At the vdW-DF-C09 level, Nb4TiSe8Te2 (P3m1) (remark: doubtful: it includes the strain energy of another functional's geometry) shows a formation energy of -0.86 eV per atom.
According to r2SCAN, SrCu3Ge4O12 (Im-3) has a formation energy of -1.66 eV per atom.
At the MS-B86bl level, K2Cd2STeSe (Cm) shows a formation energy of -0.84 eV per atom.
According to PBEsol, Ge5Si4C (Imm2) has a formation energy of 0.21 eV per atom.
According to LDA, CuZr (Cm) (remark: doubtful: it includes the strain energy of another functional's geometry) has a formation energy of -0.16 eV per atom.
According to optPBE-vdW, EuPt (Cmcm) (remark: doubtful: it includes the strain energy of another functional's geometry) has a formation energy of -1.05 eV per atom.
At the PBEsol level, BaSi4O9 (P-6c2) shows a formation energy of -2.97 eV per atom.
According to WC, LiAu2F4 (Fd-3m) (remark: doubtful: it includes the strain energy of another functional's geometry) has a formation energy of -1.01 eV per atom.
At the r2SCAN level, YRhZn4 (F-43m) shows a formation energy of -0.52 eV per atom.
At the PBEsol level, Hf6NO (R-3) shows a formation energy of -1.22 eV per atom.
According to RPA@r²SCAN, MgMnH6 (P312) (remark: not the ground state; doubtful: it includes the strain energy of another functional's geometry) has a formation energy of 0.18 eV per atom.
At the LAK level, SnPbSSe (P2/m) (remark: doubtful: it includes the strain energy of another functional's geometry) shows a formation energy of -0.49 eV per atom.
According to MS-B86bl, W2FeB2 (P4/mbm) (remark: doubtful: it includes the strain energy of another functional's geometry) has a formation energy of -0.38 eV per atom.
At the HSE06 level, Mg2SnSi2O8 (C2/m) shows a formation energy of -2.51 eV per atom.
According to r²SCAN+SOC, Ti6C (P-31m) has a formation energy of -0.28 eV per atom.
According to HSE06, Rb2SnCl4 (C2/m) (remark: doubtful: it relaxed to a cell whose proportions differ from the given one's by over 8%) has a formation energy of -1.60 eV per atom.
According to r2SCAN, Cs2RhF6 (P-3m1) has a formation energy of -2.48 eV per atom.
According to SCAN+rVV10, Al5N2As3 (R3m) (remark: doubtful: it includes the strain energy of another functional's geometry) has a formation energy of -0.59 eV per atom.
At the rev-vdW-DF2 level, Ga2Te5 (Cmc2_1) shows a formation energy of -0.21 eV per atom.
At the MACE-MPA-0 (machine-learned potential) level, Mn3Fe3PdNi (Cmcm) shows a formation energy of 0.07 eV per atom.
At the r2SCAN level, AsSe2 (R-3m) (remark: doubtful: it includes the strain energy of another functional's geometry) shows a formation energy of 0.01 eV per atom.
At the rSCAN level, RbK3I4 (Cmmm) (remark: doubtful: it includes the strain energy of another functional's geometry) shows a formation energy of -1.80 eV per atom.
According to MS2, Zr4WN5 (R-3m) (remark: doubtful: it includes the strain energy of another functional's geometry) has a formation energy of -1.46 eV per atom.
According to WC, MoNi2 (P6/mmm) (remark: doubtful: it includes the strain energy of another functional's geometry) has a formation energy of -0.09 eV per atom.
According to PET-MAD-S 1.6 (machine-learned potential), Sc2Cu2Al (P4/mbm) has a formation energy of -0.38 eV per atom.
At the PET-OMat-S (machine-learned potential) level, TiPd (P4/nmm) shows a formation energy of -0.53 eV per atom.
According to r2SCAN, La4Ir3Ge (Pmm2) has a formation energy of -0.83 eV per atom.
According to RPA@r²SCAN, In2CoNiSn2 (R3m) has a formation energy of -0.11 eV per atom.
According to RPA@r²SCAN, Li2AgF3 (P-3m1) has a formation energy of -2.41 eV per atom.
According to PBEsol, KLiTlBi (R3m) has a formation energy of -0.32 eV per atom.
At the SOGGA level, ZnGa2Po4 (Aem2) (remark: doubtful: it includes the strain energy of another functional's geometry) shows a formation energy of -0.09 eV per atom.
At the WC level, Mg2TeO5 (Cmcm) (remark: doubtful: it includes the strain energy of another functional's geometry) shows a formation energy of -1.87 eV per atom.